Calculations on the reaction Ru(EtCp)(dmpd)* + O* → Ru(CH3C(CH2)CHC(CH2)CH2)(EtCp)* + OH* on Ru(10-15) precovered with 5.9 O per nm² (1.69 nm² cell, dmpd: 2,4-dimethylpentadienyl) with rev-vdW-DF2 (remark: this method missed its lab check on clean surfaces' barriers; the layer rearranges into a higher form than its reference, and a lower one may exist; the barrier may be far too high, as the path may not begin at the reactant's lowest pose; the search may have missed a lower arrangement of the layer) yield a transition-state energy relative to the separately adsorbed reactants of 2.25 eV. Calculations on the conversion of adsorbed CHCHO and adsorbed oxygen into adsorbed CHCO and adsorbed OH on Rh(100) with r²SCAN+rVV10//rev-vdW-DF2 (remark: the same calculation in rev-vdW-DF2 missed its lab check) yield a transition-state energy relative to the separately adsorbed reactants of 1.74 eV. With rev-vdW-DF2, we obtain for the conversion of adsorbed CH$_2$CHCH and adsorbed oxygen into adsorbed CHCHCH and adsorbed OH on Ir(100) (remark: this method missed its lab check) a transition-state energy relative to the separately adsorbed reactants of 1.09 eV.